Simulation summary

Crystal; Space group; Case; Theory; Remark; ΔHf [eV per atom]
ZnGe2Sn3O6; #99; -; rev-vdW-DF2; -; -1.30
RbLaSi2O6; #123; -; GGA-PBEsol; -; -2.67
AsGaSe2Te; R3m; -; r2SCAN+rVV10; -; -0.19
PbSiGe2; #6; 67% unlike-species pairs, P1 ordering; GGA-PBE; -; 0.22
TlBiTe2; #166; -; GGA-PBE; -; -0.31
Gd2LaCo2; #148; -; PBE+U; -; -0.07
LaLuAl2O6; #121; -; GGA-PBEsol; -; -3.42
NiFe; #166; -; r²SCAN; doubtful: it includes the strain energy of another functional's geometry; 0.01
InAlO3; R3c; -; GGA-PBEsol; -; -2.31
AgSn; #166; -; PET-OMat-S (machine-learned potential); -; 0.04
HfZrTiO6; P3m1; -; GGA-PBE; -; -3.20
SrSn3O4; -; sheet; GGA-PBEsol; -; -1.56